Calculated properties

1. Cs₄RbAuO₂Se in P4/mmm, tetragonal: HSEsol calculated VBM–CBM gap 2.3 eV